DFT results

PET-MAD-S 1.6 (machine-learned potential) predicts that YRh2Bi2 (Pmmn) (remark: without LO-TO splitting) has a top optical phonon of 168 cm-1.

MEAM (force field) predicts that Fe7Co (I4/mmm) (remark: without LO-TO splitting) has a top optical phonon of 293 cm-1.

GGA-PBEsol predicts that Sc4AgIn2Ga (R-3m) (remark: without LO-TO splitting) has a top optical phonon of 219 cm-1.

GGA-PBEsol predicts that Co3Cu (R-3m) (remark: without LO-TO splitting) has a top optical phonon of 291 cm-1.

PET-MAD-S 1.6 (machine-learned potential) predicts that Ta2NbW5 (I4/mmm) (remark: without LO-TO splitting) has a top optical phonon of 217 cm-1.

GGA-PBEsol gives RbY2TlS4 (P-6m2) (remark: without LO-TO splitting) a top optical phonon of 305 cm-1.

GGA-PBEsol predicts that Pb4CdS5 (I4/m) (remark: without LO-TO splitting) has a top optical phonon of 227 cm-1.

MACE-MPA-0 (machine-learned potential) predicts that La5Ga4Al (P4/mmm) (remark: without LO-TO splitting) has a top optical phonon of 200 cm-1.

MACE-MPA-0 (machine-learned potential) gives PdIn4 (P4/nbm) (remark: without LO-TO splitting) a top optical phonon of 140 cm-1.

GGA-PBEsol gives CuZn2P2O8 (P-1) (remark: without LO-TO splitting) a top optical phonon of 1068 cm-1.

GGA-PBEsol gives Mg2RuSn (P6_3/mmc) (remark: without LO-TO splitting) a top optical phonon of 290 cm-1.

MACE-MPA-0 (machine-learned potential) gives Nb4Ru5Zn (P4/mmm) (remark: without LO-TO splitting) a top optical phonon of 233 cm-1.